DFT results

| crystal | space group | case | theory | remark | result |
|---|---|---|---|---|---|
| Ni5CuGe2 | Pbam | Al on the Ge site (AlGe), 1 out of 8 | r²SCAN+SOC | - | DOS within ~0.4 eV of EF 0.460 states/eV per atom |
| Mg9In2Sn | P4/mmm | neutral Mg vacancy (VMg) (site 2 of 4), 24-atom host supercell | HSE06 | - | DOS within ~0.4 eV of EF 0.365 states/eV per atom |
| MgGa5 | R32 | neutral Ga-on-Mg antisite (GaMg), 24-atom host supercell | HSE06 | - | DOS within ~0.4 eV of EF 0.323 states/eV per atom |
| Rh3In | I4/mmm | - | SOGGA | - | DOS within ~0.4 eV of EF 1.062 states/eV per atom |
| TaNbMnRu3 | I4/mmm | - | r2SCAN | - | DOS within ~0.4 eV of EF 0.478 states/eV per atom; spin polarization near the Fermi level 10.41 %; max. atomic spin moment ms 4.005 μB; mixing energy relative to Ta2MnRu3 and Nb2MnRu3 in the P4/mmm structure -0.067 meV atom⁻¹ |
| Ti2Se3 | P21/m | - | r²SCAN+rVV10 | doubtful: the average over energy may be far from the value at the Fermi level itself, and can even change the other way | DOS within ~0.4 eV of EF 0.632 states/eV per atom |
| Pt5AgZn4 | P4/mmm | - | SOGGA | - | DOS within ~0.4 eV of EF 0.280 states/eV per atom |
| tantalum disulfide (TaS2) | R-3m | Ge on the S site (GeS) (site 1 of 2), 6.25% Ge doping | HSE06 | - | DOS within ~0.4 eV of EF 0.362 states/eV per atom |
| CoPd2Pt2Ni4 | Imm2 | - | HSE06 | - | DOS within ~0.4 eV of EF 0.346 states/eV per atom; spin polarization near the Fermi level -30.21 %; max. atomic spin moment ms 2.412 μB |
| MoW3Cr2Pd2N2 | Fmmm | - | r2SCAN | - | DOS within ~0.4 eV of EF 0.856 states/eV per atom; mixing energy relative to Mo2CrPdN and W2CrPdN in the P4/mmm structure 14.73 meV atom⁻¹ |
| Ca2Mg5Y | I4/mmm | neutral interstitial H (H(i)), 32-atom host supercell | HSE12s | - | DOS within ~0.4 eV of EF 0.552 states/eV per atom |
| CaAl3Ge | P1 | - | HSE12 | - | DOS within ~0.4 eV of EF 0.350 states/eV per atom |